Simulation summary

DFT (PBEsol) gives fcc Cu symmetric tilt Σ5 (210)/[001] GB with Ti solute (solute concentration at the boundary of 1 atom/0.86 nm²) (remark: only its sign in r2SCAN was checked against measurements) a Δ(2γ_int) per solute atom in the Rice-Wang model, solute at its most stable site on either fracture surface (negative = embrittling) of 0.08 eV.

r²SCAN+rVV10 predicts that interstitial H at the coincidence interface of C54 TiSi2(001) with two sheets of graphene (one solute atom per 0.59 nm², matched at 1:4 surface cells, rotated by 0.1°, graphene strained by -2.8% and -3.4%, with a the shortest axis and c the longest) (remark: the same calculation in r2SCAN missed its lab check; an idealized interface, with no sites tried inside the graphene) has an effect of solute on work of separation, per solute atom, Rice-Wang (positive = cohesion-enhancing, negative = embrittling), TiSi₂-side fracture surface carrying the solute of -0.15 eV and a solute-induced change in the work of separation per unit area, with the solute left on the TiSi₂ fracture surface of -0.04 J m-2.

RPBE predicts that S at the Cu(111)/TiN(111) coincidence interface with N-terminated TiN (A = 0.66 nm² per solute, coincidence lattice of 4:3 surface meshes, azimuthal rotation 30°, TiN strained by -2.4% and -2.4%) (remark: the same calculation in r2SCAN missed its lab check; an idealized interface, with no sites tried inside the TiN) has an effect of solute on work of separation, per solute atom, Rice-Wang (positive = cohesion-enhancing, negative = embrittling), TiN-side fracture surface carrying the solute of -0.16 eV.

DFT (PBEsol) gives interstitial O at a Σ5 (310)[001] symmetric tilt grain boundary in Cu3Au-structured Al₃Sc (solute concentration at the boundary of 1 atom/1.06 nm²) (remark: not checked against measurements) a Δ(2γ_int) per solute atom in the Rice-Wang model, solute at its most stable site on either fracture surface (negative = embrittling) of -1.07 eV.

RPBE gives interstitial nitrogen at the coincidence boundary between NiAl(110) and the Si-terminated (111) surface of 3C-SiC (A = 1.16 nm² per solute, coincidence lattice of 10:14 surface meshes, azimuthal rotation 10.9°, SiC strained by 1.4% and -0.6%) (remark: the same calculation in r2SCAN missed its lab check; an idealized interface, with no sites tried inside the SiC; includes a transfer of charge that parted faces wouldn't have) an effect of solute on work of separation, per solute atom, Rice-Wang (positive = cohesion-enhancing, negative = embrittling), SiC-side fracture surface carrying the solute of -0.08 eV.

r2SCAN meta-GGA predicts that Re at the Mo(110)/β-Si₃N₄(0001) coincidence interface (A = 1.05 nm² per solute, coincidence lattice of 15:2 surface meshes, azimuthal rotation 19.5°, Si₃N₄ strained by 3.6% and 1.5%) (remark: this method missed its lab check; an idealized interface, with no sites tried inside the Si3N4; the fracture surfaces are metastable; may not be fully relaxed) has a Rice-Wang strengthening energy per solute atom (positive = strengthening, negative = embrittling), solute remaining on the Mo surface of 0.43 eV and a ΔW_sep (solute on the Mo fracture surface) of 0.07 J m-2.

r2SCAN meta-GGA predicts that H solute atom in the Σ9 (221)/[11̄0] symmetric tilt GB of face-centred cubic Rh (solute concentration at the boundary of 1 atom/0.87 nm²) (remark: only its sign was checked against measurements; the host has moments that may be an artifact) has a Δ(2γ_int) per solute atom in the Rice-Wang model, solute at its most stable site on either fracture surface (negative = embrittling) of -0.54 eV and a segregation-induced change in ideal work of fracture per unit area, solute at its most stable site on either fracture surface of -0.10 J m-2.

DFT (PBEsol) gives Si at the coincidence interface of Al(111) with Ti-terminated TiN(111) (one solute atom per 0.90 nm², matched at 13:12 surface cells, rotated by 16.1°, TiN strained by -1.7% and -1.7%) (remark: the same calculation in r2SCAN missed its lab check; an idealized interface, with no sites tried inside the TiN; the fracture surfaces are metastable; the conductor would break within itself first) a Rice-Wang strengthening energy per solute atom (positive = strengthening, negative = embrittling), solute remaining on the Al surface of 0.35 eV.

RPBE gives interstitial C at the coherent interface of C54 TiSi2(001) with O-terminated α-quartz SiO2(0001) (one solute atom per 0.59 nm², matched at 1:1 surface cells, rotated by 0.1°, SiO2 strained by -2.9% and -3.4%, with a the shortest axis and c the longest) (remark: the same calculation in r2SCAN missed its lab check; an idealized interface, with no sites tried inside the SiO2; the conductor would break within itself first; the fracture surfaces are metastable; the bare oxygen-rich face may have a lower form) an effect of solute on work of separation, per solute atom, Rice-Wang (positive = cohesion-enhancing, negative = embrittling), TiSi₂-side fracture surface carrying the solute of -0.37 eV.

RPBE predicts that Sb substituting for Si at the coincidence interface of tetragonal WSi2(110) with Si-terminated 3C-SiC(111) (A = 0.71 nm² per solute, coincidence lattice of 4:9 surface meshes, azimuthal rotation 0.2°, SiC strained by -1.7% and -2.5%) (remark: the same calculation in r2SCAN missed its lab check; an idealized interface, with no sites tried inside the SiC) has an effect of solute on work of separation, per solute atom, Rice-Wang (positive = cohesion-enhancing, negative = embrittling), WSi₂-side fracture surface carrying the solute of -1.46 eV.

DFT (PBEsol) predicts that N in hcp Ru at the symmetric tilt grain boundary with boundary plane (101̄2) and rotation axis [12̄10] (solute concentration at the boundary of 1 atom/0.69 nm²) (remark: only its sign in r2SCAN was checked against measurements) has a solute-induced change in the work of separation per solute atom in the Rice-Wang model, solute staying where cleavage leaves it (negative = embrittling) of -1.27 eV.

DFT (PBEsol) predicts that P at the Σ5 (210)[001] symmetric tilt grain boundary in bcc Mo (one solute atom per 0.89 nm²) (remark: only its sign in r2SCAN was checked against measurements) has a Δ(2γ_int) per solute atom in the Rice-Wang model, solute at its most stable site on either fracture surface (negative = embrittling) of -0.73 eV.

DFT (PBEsol) predicts that P at the Mo/TiN coincidence phase boundary, (110) plane of Mo against the Ti-terminated (111) plane of TiN (A = 0.98 nm² per solute, coincidence lattice of 14:13 surface meshes, azimuthal rotation 0.8°, TiN strained by 0.2% and -2.7%) (remark: the same calculation in r2SCAN missed its lab check; an idealized interface, with no sites tried inside the TiN) has a Rice-Wang strengthening energy per solute atom (positive = strengthening, negative = embrittling), solute remaining on the Mo surface of -1.30 eV.

RPBE gives P_Ru at the Σ3 (112)[11̄0] STGB in CsCl-type RuAl (solute concentration at the boundary of 1 atom/0.87 nm²) (remark: not checked against measurements) a Δ(2γ_int) per solute atom in the Rice-Wang model, solute at its most stable site on either fracture surface (negative = embrittling) of -3.06 eV.

r2SCAN meta-GGA gives B substituting for Si at the metastable form of the coincidence interface of tetragonal MoSi2(110) with O-terminated α-quartz SiO2(0001) (A = 1.59 nm² per solute, coincidence lattice of 9:7 surface meshes, azimuthal rotation 19°, SiO₂ strained by 4.4% and 4%) (remark: this method missed its lab check; an idealized interface, with no sites tried inside the SiO2; the partner has distorted; the clean interface may be only metastable; the host has moments that may be an artifact; a lower, rearranged form isn't counted; the conductor would break within itself first; the fracture surfaces are metastable; the bare oxygen-rich face may have a lower form) an effect of solute on work of separation, per solute atom, Rice-Wang (positive = cohesion-enhancing, negative = embrittling), MoSi₂-side fracture surface carrying the solute of -0.07 eV and a solute-induced change in the work of separation per unit area, with the solute left on the MoSi₂ fracture surface of -0.01 J m-2.

RPBE predicts that interstitial C at the (113) twin boundary in C54 TiSi₂ (solute coverage of one atom per 0.72 nm², a < b < c setting) (remark: not checked against measurements; the fracture surfaces are metastable) has a Δ(2γ_int) per solute atom in the Rice-Wang model, solute at its most stable site on either fracture surface (negative = embrittling) of -0.33 eV.

DFT (PBEsol) predicts that S_Ni at the Σ11 (113)[11̄0] symmetric tilt grain boundary in CaF2-type NiSi₂ (solute concentration at the boundary of 1 atom/0.72 nm²) (remark: not checked against measurements) has a Δ(2γ_int) per solute atom in the Rice-Wang model, solute at its most stable site on either fracture surface (negative = embrittling) of -1.91 eV.

DFT (PBEsol) predicts that Cl substituting for Si at the coincidence interface of Si-terminated CoSi2(111) with N-terminated wurtzite AlN(000-1) (one solute atom per 1.10 nm², matched at 9:13 surface cells, rotated by 13.9°, AlN strained by 0.7% and 0.7%) (remark: the same calculation in r2SCAN missed its lab check; an idealized interface, with no sites tried inside the AlN; the conductor would break within itself first) has an effect of solute on work of separation, per solute atom, Rice-Wang (positive = cohesion-enhancing, negative = embrittling), CoSi₂-side fracture surface carrying the solute of -1.85 eV.

RPBE+D4 gives interstitial C at the coincidence interface of Al3Sc(111) with two sheets of graphene (solute coverage of one atom per 0.87 nm², surface unit cells matched 3:16, relative rotation 30°, 1.8% and 1.8% strain on graphene) (remark: the same calculation in r2SCAN missed its lab check; an idealized interface, with no sites tried inside the graphene) an effect of solute on work of separation, per solute atom, Rice-Wang (positive = cohesion-enhancing, negative = embrittling), Al₃Sc-side fracture surface carrying the solute of 0.03 eV.

r2SCAN meta-GGA predicts that Mn at the coincidence interface of Cu(111) with C-terminated 3C-SiC(-1-1-1) (one solute atom per 0.72 nm², matched at 13:9 surface cells, rotated by 13.9°, SiC strained by -1.4% and -1.4%) (remark: this method missed its lab check; an idealized interface, with no sites tried inside the SiC; includes a transfer of charge that parted faces wouldn't have) has an effect of solute on work of separation, per solute atom, Rice-Wang (positive = cohesion-enhancing, negative = embrittling), SiC-side fracture surface carrying the solute of -0.62 eV and a solute-induced change in the work of separation per unit area, with the solute left on the SiC fracture surface of -0.14 J m-2.

DFT (PBEsol) predicts that Al at the Ru/TiN coincidence phase boundary, (0001) plane of Ru against the N-terminated (111) plane of TiN (A = 1.01 nm² per solute, coincidence lattice of 16:13 surface meshes, azimuthal rotation 13.9°, TiN strained by 0.3% and 0.3%) (remark: the same calculation in r2SCAN missed its lab check; an idealized interface, with no sites tried inside the TiN) has an effect of solute on work of separation, per solute atom, Rice-Wang (positive = cohesion-enhancing, negative = embrittling), TiN-side fracture surface carrying the solute of -0.78 eV.

DFT (PBEsol) gives S replacing Al at the Σ9 (221) symmetric tilt boundary about [11̄0] in CsCl-type NiAl (solute concentration at the boundary of 1 atom/0.74 nm²) (remark: not checked against measurements; the cut leaves faces that lie above the crystal's plain ones) a Δ(2γ_int) per solute atom in the Rice-Wang model, solute at its most stable site on either fracture surface (negative = embrittling) of -1.90 eV.

RPBE gives Cl substituting for Si at the coincidence interface of B20 CoSi(001) with Ta-terminated WC-type TaN(0001) (A = 1.54 nm² per solute, coincidence lattice of 8:21 surface meshes, azimuthal rotation 0°, TaN strained by -0.5% and -1.5%) (remark: the same calculation in r2SCAN missed its lab check; an idealized interface, with no sites tried inside the TaN; the interface was relaxed in a higher electronic state; the host has moments that may be an artifact; the conductor would break within itself first) an effect of solute on work of separation, per solute atom, Rice-Wang (positive = cohesion-enhancing, negative = embrittling), TaN-side fracture surface carrying the solute of -3.28 eV.

RPBE gives nitrogen at the coincidence interface joining Ru(0001) to bcc Ta(110) (0.76 nm² of interface per solute atom, supercell with 6:5 surface cells, rotation angle 19.5°, in-plane strains in Ta of 0.2% and -1.8%) (remark: the same calculation in r2SCAN missed its lab check; an idealized interface, with no sites tried inside the Ta; the conductor would break within itself first) a Rice-Wang strengthening energy per solute atom (positive = strengthening, negative = embrittling), solute remaining on the Ru surface of 0.53 eV.